Q: What does RPBE give for Mo diffusion in bulk hcp Ru (remark: the same calculation in r2SCAN missed its lab check)?
A: The migration barrier of the Mo_Ru–V_Ru complex is 2.25 eV.